Simulation summary

hybrid DFT (HSE06) run on full-Heusler SnNi2Lu, r2SCAN structure finished: mean Fermi velocity = 5.85 ×10⁵ m/s
DFT (r2SCAN) run on cubic TlCa3N (space group Pm-3m), r2SCAN structure finished: mean Fermi velocity = 5.02 ×10⁵ m/s
r2SCAN with spin–orbit coupling run on Heusler Cu2TiIn (space group Fm-3m), r2SCAN structure finished: mean Fermi velocity = 5.05 ×10⁵ m/s
r2SCAN with spin–orbit coupling run on orthorhombic In9Ni4Y11 (space group Cmmm), r2SCAN structure, axes c < a < b finished: mean Fermi velocity = 3.82 ×10⁵ m/s
hybrid DFT (HSE06) run on tetragonal Ni4W (space group I4/m), r2SCAN structure finished: mean Fermi velocity = 4.24 ×10⁵ m/s
DFT (r2SCAN) run on hexagonal Pd2Ge (space group P-62m), r2SCAN structure finished: mean Fermi velocity = 8.36 ×10⁵ m/s
DFT-PBEsol run on ScNi2Ga (space group Fm-3m), r2SCAN structure finished: mean Fermi velocity = 5.01 ×10⁵ m/s
DFT-PBEsol run on orthorhombic Tl5Ca3 (space group Cmcm), r2SCAN structure, axes b < a < c finished: mean Fermi velocity = 5.45 ×10⁵ m/s